DFT results

[rev-vdW-DF2] CHCC on η2-CuAl(001) with mixed Al/Cu termination (cell axes ordered b < c < a): shortest bond from adsorbate C to surface Al = 2.01 Å, shortest bond from adsorbate C to surface Cu = 2.18 Å, longest C-C bond length within the adsorbate = 1.35 Å, C-H bond length within the adsorbate = 1.09 Å
[rev-vdW-DF2] CHCHCHCHC adsorbed on the Al/Cu-terminated (101) surface of θ-CuAl2: shortest bond from adsorbate C to surface Al = 1.97 Å, shortest bond from adsorbate C to surface Cu = 2.13 Å, longest C-C bond length within the adsorbate = 1.46 Å, longest C-H bond length within the adsorbate = 1.11 Å
[r²SCAN+rVV10] Ru(EtCp)2 adsorbed on amorphous Al2O3 with 7.2 F per nm², molecularly adsorbed at 0.45 per nm² (remark: one small patch, and a learned potential made the glass; the surface is metastable, as it has a lower form): shortest bond from adsorbate C to surface Al = 2.30 Å, largest change in C-C bond length on adsorption = 0.036 Å, largest change in Ru-C bond length on adsorption = -0.032 Å